Simulation summary

interstitial H close to the interface of Al₂O₃ on the In-terminated (001) surface of InAs, 1.0 Å into the InAs from interface 2, the lower cation-terminated (001) face of InAs against Al2O3, bonded to 1 O at charge +1, bonded to 1 In at charge -1 by HISS (remark: one site in one model; one charge is only metastable; not converged with the cell's size; its depth differs with its charge; the same calculation in HSE06 missed its lab check) => (+1/-1) charge transition level above the VBM of InAs 1.60 eV